formula & case & theory & remark & result \\
\hline
H_i near a-SiO2 on β-Ga2O3(-201) & 5.2 Å into the β-Ga2O3 from interface 1, bonded to 1 O at charge +1, bonded to 1 Ga at charge -1 & HSE06 & one site in one model; its depth differs with its charge; this method missed its lab check & charge transition level (CTL) +1/-1 with the β-Ga2O3 VBM set to zero 4.05 eV; transition level below conduction band of β-Ga2O3 (+1/-1) 0.15 eV; thermodynamic transition level ε(+1/-1) relative to the valence band maximum of amorphous SiO2 4.87 eV; (+1/-1) charge transition level below the CBM of amorphous SiO2 2.60 eV \\
C on O's site near the interface of amorphous Al2O3 on β-Ga2O3(-201) & 0.8 Å into the β-Ga2O3 from interface 1 & HISS & one site in one model; a metastable level in HSE06; includes a wider rearrangement of the stack; the same calculation in HSE06 missed its lab check & charge transition level (CTL) +5/+4 with the β-Ga2O3 VBM set to zero 2.28 eV; charge transition level (CTL) +4/+3 with the β-Ga2O3 VBM set to zero 4.87 eV; charge transition level (CTL) +3/+2 with the β-Ga2O3 VBM set to zero 3.45 eV; charge transition level (CTL) +2/+1 with the β-Ga2O3 VBM set to zero 3.38 eV \\